With GGA-PBE, we obtain for a (110) film of ScAg (about 7 Å thick) an electron work function of 3.5 eV.

Calculations on Hf2VCN2 (space group No. 44) with PET-OMat-S (machine-learned potential) (remark: not the ground state) yield a bulk modulus B of 245 GPa.

Calculations on the (11-20) surface of CoNiSi4 (space group R-3m) (9.4 Å film) with rev-vdW-DF2 yield a calculated band gap of 0.0 eV.

With GGA-PBEsol, we obtain for Ge at the Al position in GaAlO3 (space group No. 161) (25% Ge substitution) (remark: doubtful: the moment doesn't fit the electron count, so bands are partly filled on this k-mesh) a cell spin magnetic moment of 0.611 μB and a max. atomic spin moment m_s of 0.214 μB.

With HSE06@PBE, we obtain for Zr2HfSiO8 (space group Cmmm) a calculated max. energy gap near E_F of 4.362 eV and a calculated E_gap (HOMO-LUMO) of 4.362 eV.

With GGA-PBE, we obtain for neutral interstitial O in alpha-LiSiNO (32-site supercell) a largest displacement of a host atom of 0.436 Å.

With GGA-PBEsol, we obtain for VCoSi (space group No. 62) a heat of formation of -0.6 eV per atom.

With MACE-MPA-0 (machine-learned potential), we obtain for VWN2 (space group No. 44) a bulk modulus B of 335 GPa.